Calculated properties

Cs2CeCl4F2 (C2/m) was studied in HSE06, where its calculated band-gap energy equals 3.41 eV.